Simulation summary

crystal & case & theory & remark & nuclear quadrupole coupling constant C_Q of ⁷¹Ga [MHz] \\
\hline
a-InGaZnO4 at a low density of 5.24 g/cm³ & Ga atom (bonded to 4 O at 1.81 to 1.85 Å) (the higher in coupling of 2 such), no defects, quench #8 & HSE06 on r²SCAN geometries & such values missed their lab check; a learned potential made the glass & 13.3 \\